[HSE] 4H-SiC (space group P63mc), Be on Si's site, 4H polytype, charge -1, spin 1/2, on the hexagonal site of Si, about Cs symmetry, nucleus: C with 4 Si at 1.89 to 1.90 Å, 2.95 Å from the atom with the most spin, mean of 2 alike: principal ¹³C hyperfine value (smallest in size) = 7.03 MHz, principal ¹³C hyperfine value (middle in size) = 7.27 MHz, principal ¹³C hyperfine value (largest in size) = 23.7 MHz, core-polarization part of the isotropic ¹³C hyperfine coupling = -5.91 MHz